1. free-standing (010) slab of nonpolar orthorhombic (Pbcn) ZrO2 with 6 cation layers, indexed with a = 5.0 Å, b = 5.6 Å, c = 5.2 Å, coverage of 1 H2O per 26 Å² on each surface: r²SCAN on r²SCAN+rVV10 geometries (remark: not checked against measurements; the Pbcn crystal isn't quite a minimum; it may have no barrier to the lower form; sensitive to the arrangement of H; only metastable) absolute difference in E_vac between the top and bottom surfaces 0.01 eV